First-principles data

When hexagonal diamond Si is calculated with GFN1-xTB (tight binding), the energy relative to the diamond structure is 17.64 meV/atom.